When Al2As3Ga4P3 (space group P-4m2) (ε_[100] = +3%, uniaxial) is calculated with DD-RSH-CAM, the calculated E_gap is 1.84 eV.
When AsCuGa2S2 (space group I-4m2) (ε_[100] = -1%, uniaxial) is calculated with HISS, the calculated E_gap is 1.70 eV.
When MoO6Ra2Y (space group Fm-3m) (-1.5% biaxial strain parallel to (001)) is calculated with HSE06 hybrid DFT, the calculated E_gap is 0.00 eV.
We ran GLLB-SC on w-AsB (+0.5% biaxial strain parallel to (10-10)) and found that its calculated E_gap is 1.55 eV. Experiment gives unstrained AsB (zincblende, F-43m) a band gap of 1.82 eV.
We ran HSE06 hybrid DFT on ScTaB4 (space group P6/mmm) (on the lattice of ScVB4) and found that its calculated E_gap is 0.00 eV.
When B2Ga3P5 (space group R3m) is calculated with r2SCAN meta-GGA, the calculated E_gap is 0.84 eV.
When BiFTe (space group P3m1) is calculated with HSE06+D3, the calculated E_gap is 1.70 eV.
When Mn7Pd (space group Fm-3m) (-3% biaxial strain parallel to (001)) is calculated with HSE06 hybrid DFT, the calculated E_gap is 0.00 eV.
We ran r2SCAN meta-GGA on Al2AsGa2Sb3 (space group P3m1) (-1% biaxial strain parallel to (11-20)) and found that its calculated E_gap is 0.00 eV.
We ran r2SCAN+D3(BJ)-ATM+SOC on AlGa2N3Zr6 (space group C2/m) and found that its calculated E_gap is 0.00 eV.
When CoH6Pt (space group R-3) is calculated with HSE06 hybrid DFT, the calculated E_gap is 0.00 eV.
We ran MS-B86bl on HfSnS2Te2 (space group P3m1) (+3% uniaxial strain along [11-20]) and found that its calculated E_gap is 0.00 eV.
We ran AM05 on TaTiMo10 (space group P-1) and found that its calculated E_gap is 0.00 eV.
We ran GW (G0W0 from HSE06) on Cu2AlGaSe2Te2 (space group C2) and found that its calculated E_gap is 1.66 eV.
We ran r2SCAN meta-GGA on Fe2LaPSi (space group I4mm) and found that its calculated E_gap is 0.00 eV.
We ran r2SCAN-L on InMg2Ru (space group Imm2) and found that its calculated E_gap is 0.00 eV.
When As2CdHgSb2 (space group Pm) is calculated with HSE06 hybrid DFT, the calculated E_gap is 0.00 eV.
When OII-HfO2 (ε_[010] = -2%, uniaxial) is calculated with HSEsol, the calculated E_gap is 4.64 eV. In experiments on unstrained HfO2 (phase not stated), the band gap is 5.8 eV.
We ran HISS on Mo2Se2Te4W (space group P3m1) and found that its calculated E_gap is 0.84 eV.
We ran DD-r2SCANH on Cd2MgS3 (space group I-4m2) and found that its calculated E_gap is 3.30 eV.
When S2Se4SnTi2 (space group C2) is calculated with r2SCAN+D3(BJ), the calculated E_gap is 0.00 eV.
We ran HSE06 hybrid DFT on Zr2NbAg (space group P4/mmm) and found that its calculated E_gap is 0.00 eV.
We ran HSE06 hybrid DFT on AsN6PZn4 (space group Cm) and found that its calculated E_gap is 3.53 eV.
We ran optB88-vdW on NbRbS3 (space group Amm2) (remark: doubtful: so small a gap may close between the k-points) and found that its calculated E_gap is 0.05 eV.
We ran r2SCAN-L on Cl6CsNb (space group R-3) (pressurized to 4 GPa) and found that its calculated E_gap is 2.21 eV.
When B2NP (space group P-4m2) (pressurized to 6 GPa) is calculated with PBE0, the calculated E_gap is 2.07 eV.
When HfSTe (space group P63mc) is calculated with HSE06 hybrid DFT (remark: doubtful), the calculated E_gap is 0.32 eV.
We ran HSE06 hybrid DFT on TlSe-type GaInTe2 and found that its calculated E_gap is 0.20 eV.
When MgN2Si (space group P3m1) is calculated with HSEsol, the calculated E_gap is 2.92 eV. Experiment gives MgN2Si (Pna21) a band gap of 5.6 eV (X-ray emission and absorption).
We ran r2SCAN0 on cubic GaSb ([110], [001] shear strain component = +2.25%) and found that its calculated E_gap is 1.61 eV. When unstrained GaSb (cubic, F-43m) is measured, the band gap is 0.72 eV (300 K).
When AsGa5PSb3 (space group R3m) (-0.8% biaxial strain parallel to (10-10)) is calculated with DFT (PBEsol), the calculated E_gap is 0.00 eV.
We ran r2SCAN meta-GGA on AlB2N3 (space group P63mc) (pressurized to 8 GPa) and found that its calculated E_gap is 4.43 eV.